{"formula": "Rh₄SnAs₃ (rhodium tin arsenide)", "sg": "#6", "xc": "DFT-r2SCAN", "mean interband ε2 from 800 to 2500 nm": 23}
{"formula": "Ta-Rh-Zn compound TaRh₂Zn", "sg": "#139", "xc": "DFT-r2SCAN", "mean interband ε2 from 800 to 2500 nm": 17}
{"formula": "BaCePt₂As₂ (barium cerium platinum arsenide)", "sg": "#164", "xc": "DFT-r2SCAN", "mean interband ε2 from 800 to 2500 nm": 19}
{"formula": "LaAu₂AlSi (lanthanum gold aluminum silicide)", "sg": "#129", "xc": "DFT-r2SCAN", "mean interband ε2 from 800 to 2500 nm": 23}
{"formula": "WNiB₂ (tungsten nickel boride)", "sg": "#62", "xc": "DFT-r2SCAN", "mean interband ε2 from 800 to 2500 nm": 40}
{"formula": "Ti5Mn3", "sg": "P4/mmm", "xc": "DFT-r2SCAN", "mean interband ε2 from 800 to 2500 nm": 29}
{"formula": "SrLaPd2", "sg": "P21/m", "xc": "DFT-r2SCAN", "mean interband ε2 from 800 to 2500 nm": 19}
{"formula": "Hf-Rh-Pt-Cu compound HfRhPtCu", "sg": "#47", "xc": "DFT-r2SCAN", "mean interband ε2 from 800 to 2500 nm": 14}
{"formula": "Lu₃Cu₄Si₄ (lutetium copper silicide)", "sg": "#71", "xc": "DFT-r2SCAN", "mean interband ε2 from 800 to 2500 nm": 20}
{"formula": "Co-Pd compound Co₄Pd₃", "sg": "#139", "xc": "DFT-r2SCAN", "mean interband ε2 from 800 to 2500 nm": 54}
{"formula": "C₄OSc₈", "sg": "#166", "xc": "DFT-r2SCAN", "mean interband ε2 from 800 to 2500 nm": 14}
{"formula": "Nb-V-W compound NbV₄W₃", "sg": "#47", "xc": "DFT-r2SCAN", "mean interband ε2 from 800 to 2500 nm": 26}
{"formula": "SrCa₂F (strontium calcium fluoride)", "sg": "#227", "xc": "r2SCAN+rVV10", "mean interband ε2 from 800 to 2500 nm": 19}
{"formula": "Hf-Fe-Al compound HfFe₂Al₅", "sg": "#139", "xc": "DFT-r2SCAN", "mean interband ε2 from 800 to 2500 nm": 36}
{"formula": "La₂Pt₃SnGe₄ (lanthanum platinum tin germanide)", "sg": "#115", "xc": "DFT-r2SCAN", "mean interband ε2 from 800 to 2500 nm": 29}
{"formula": "Hf-Nb-Rh compound HfNbRh₆", "sg": "#187", "xc": "DFT-r2SCAN", "mean interband ε2 from 800 to 2500 nm": 37}
{"formula": "In₉SnTe₆ (indium tin telluride)", "sg": "#87", "xc": "r2SCAN+rVV10", "mean interband ε2 from 800 to 2500 nm": 21}
{"formula": "Ni-Pt-Ag compound NiPt₅Ag₂", "sg": "#139", "xc": "DFT-r2SCAN", "mean interband ε2 from 800 to 2500 nm": 65}
{"formula": "Sc-Ru-In compound Sc₅RuIn₄", "sg": "#123", "xc": "DFT-r2SCAN", "mean interband ε2 from 800 to 2500 nm": 27}
{"formula": "As₂SY₃", "sg": "#164", "xc": "DFT-r2SCAN", "mean interband ε2 from 800 to 2500 nm": 0.27}
{"formula": "Mg-Ag-Al compound Mg₂Ag₇Al₂", "sg": "#44", "xc": "DFT-r2SCAN", "mean interband ε2 from 800 to 2500 nm": 44}
{"formula": "Pd-Au-Zn compound Pd₂AuZn₃", "sg": "#123", "xc": "DFT-r2SCAN", "mean interband ε2 from 800 to 2500 nm": 30}
{"formula": "Sc₆N₅ (scandium nitride)", "sg": "#12", "xc": "DFT-r2SCAN", "mean interband ε2 from 800 to 2500 nm": 8.7}
{"formula": "SrIr₆Si₄ (strontium iridium silicide)", "sg": "#187", "xc": "DFT-r2SCAN", "mean interband ε2 from 800 to 2500 nm": 27}